Simulation summary

isolated system of one neutral carbon atom and one neutral manganese atom, lowest potential curve found, separated-atom asymptote set to zero by scalar-relativistic PBE0 (remark: not checked against measurements) → two-body interaction energy at 0.8 Å separation 53.11 eV, two-body interaction energy at 0.9 Å separation 27.98 eV, two-body interaction energy at 1 Å separation 14.12 eV, two-body interaction energy at 1.1 Å separation 6.239 eV, two-body interaction energy at 1.2 Å separation 1.692 eV, two-body interaction energy at 1.3 Å separation -0.853 eV